## nickel monoaluminide (Pm3̄m), atomic site-swapping disorder, S_LRO = 0.51, versus 1 for the ordered crystal and 0 for random site occupancy
GGA-PBEsol results
remark: a cell changed shape, which a film might not allow
shortest Al–Al distance: 2.50 Å
shortest Al–Ni distance: 2.28 Å
shortest Ni–Ni distance: 2.30 Å

## amorphous Mo₅₀Al₅₀ (a-Mo₅₀Al₅₀), melt-quench model
GGA-PBEsol results
remark: a learned potential made the glass
shortest Al–Al distance: 2.44 Å
shortest Al–Mo distance: 2.45 Å
shortest Mo–Mo distance: 2.37 Å

## ditungsten nitride (I4₁/amd), randomly distributed substitutional Al on W sites, 5% of W sites, equivalent to 3.1 per 100 total lattice sites
GGA-PBEsol results
shortest Al–Al distance: 2.79 Å
shortest Al–N distance: 1.96 Å
shortest Al–W distance: 2.64 Å
shortest N–N distance: 2.76 Å
shortest N–W distance: 2.05 Å
shortest W–W distance: 2.61 Å

## amorphous Cu₈₀Al₂₀ (a-Cu₈₀Al₂₀), melt-quench model
GGA-PBEsol results
remark: one sample is partly crystalline; a learned potential made the glass
shortest Al–Al distance: 2.51 Å
shortest Al–Cu distance: 2.32 Å
shortest Cu–Cu distance: 2.29 Å

## rhodium aluminide (Pm3̄m), atomic site-swapping disorder, S_LRO = 0.00, versus 1 for the ordered crystal and 0 for random site occupancy
GGA-PBEsol results
remark: the lattice partly rebuilt itself on relaxing; a cell changed shape, which a film might not allow; not fully relaxed
shortest Al–Al distance: 2.50 Å
shortest Al–Rh distance: 2.30 Å
shortest Rh–Rh distance: 2.46 Å

## amorphous Ru₈₀Al₂₀ (a-Ru₈₀Al₂₀), melt-quench model
GGA-PBEsol results
remark: one sample is partly crystalline; a learned potential made the glass
shortest Al–Al distance: 2.51 Å
shortest Al–Ru distance: 2.40 Å
shortest Ru–Ru distance: 2.32 Å

## Mo₃Al (Pm3̄n), randomly distributed substitutional Al on Mo sites, 16% of Mo sites, equivalent to 12.0 per 100 total lattice sites
GGA-PBEsol results
shortest Al–Al distance: 2.48 Å
shortest Al–Mo distance: 2.46 Å
shortest Mo–Mo distance: 2.33 Å

## HfN (Fm-3m), randomly placed Al atoms on Hf sites, 2.9 per 100 lattice sites, or 6% of the Hf sites
GGA-PBEsol results
shortest Al–Al distance: 3.04 Å
shortest Al–Hf distance: 3.11 Å
shortest Al–N distance: 2.07 Å
shortest Hf–Hf distance: 3.13 Å
shortest Hf–N distance: 2.21 Å
shortest N–N distance: 2.87 Å